Task: estimate the DFT-PBEsol result for the band of the Si-O stretch of OH bonded to Si (mixed with the bend of OH bonded to Si; Si-O stretch of O bonded to Hf and Si; the higher in wavenumber of 2 such; 2 modes per cell) at the reacting site before the step O-H* + (O)2Hf(C5H5)(NMe2)* → (O)3Hf(C5H5)* + HNMe2 (earlier: HfCp(NMe2)3 binds at O-H and loses NMe2 as HNMe2, then the grafted group loses NMe2 as HNMe2 to another O-H) on SiO₂ (amorphous, surface OH: 4.1 nm⁻²) (simulation cell of 1.5 nm²) (remark: such values missed their lab check in r2SCAN+rVV10; one small patch, and a learned potential made the glass).
Answer: harmonic wavenumber (intensity-weighted mean) 966 cm-1